First-principles data

formula & symmetry & system & functional & result \\
\hline
Bi2SbAsO8 & P-1, no. 2 & - & HSE06 hybrid DFT & computed energy gap 4.1 eV \\
bismuth manganese titanium oxide Bi2MnTiO6 & P1, no. 1 & - & r2SCAN+U & computed energy gap 1.5 eV \\
zinc beryllium telluride ZnBe4Te5 & I-4, no. 82 & - & r2SCAN+rVV10 & compression modulus 59 GPa \\
Li3ScTi4Co2Ni3Ge5 & C2, no. 5 & temperature: 600, bands: hse06, carriers: holes, doping: 21 & strained cells' stresses (r2SCAN+rVV10) & longitudinal (P-wave) modulus fed into AMSET 271 GPa \\
Tl4Ge8S3 & R-3m, no. 166 & - & HSE06 hybrid DFT & computed minimum direct band gap 0.69 eV \\
NaZnAsS4 & I-4, no. 82 & - & r2SCAN meta-GGA & clamped-ion permittivity ε∞ computed with the r2SCAN functional 4.53 \\
NaPt3P & P4/nmm & - & DFT (PBEsol) & enthalpy of formation -0.4 eV atom⁻¹ \\
ordered Cd0.75Zn0.25Te & I-42m, no. 121 & - & HSE06+D3 & computed energy gap 1.8 eV \\
NaGaBiSb3 & Pnma & - & r2SCAN+rVV10 & computed energy gap 0.4 eV \\
potassium gallium tin phosphide KGa5SnP6 & P3m1, no. 156 & temperature: 300 & Boltzmann equation in PET-MAD, on a structure that the potential relaxed and DFT didn't & average κL at 300 K (MLIP, BTE) 14.76 W m⁻¹ K⁻¹; lattice thermal conductivity along the most conductive direction at 300 K from the Boltzmann transport equation with a machine-learned potential 20.05 W m⁻¹ K⁻¹; lattice thermal conductivity along the least conductive direction at 300 K (BTE, machine-learned potential) 4.16 W m⁻¹ K⁻¹; anisotropy factor κ_lat(max)/κ_lat(min) at T = 300 K from the BTE with MLIP force constants 4.82; mean phonon thermal conductivity κph at 300 K for isotopically pure material (Boltzmann transport, machine-learned force field) 15.74 W m⁻¹ K⁻¹; average phonon broadening relative to mode frequency at 300 K from the BTE with a machine-learning force field 0.61 % \\
scandium indium selenide ScInSe2 & R-3m, no. 166 & carriers: both & HSE06 with spin-orbit coupling where it matters, averaged at 300 K, over all directions & HSE06 mean hole effective mass mh* 0.20 m₀ \\
YThSbAs & R3m, no. 160 & spin-orbit: if heavy & Ziman's formula (on r2SCAN's electron-phonon coupling, with PBEsol's spin-orbit correction) & (1/ρ)(dρ/dT) of the phonon-limited resistivity at 300 K in r2SCAN with any SOC correction 0.352 % per K \\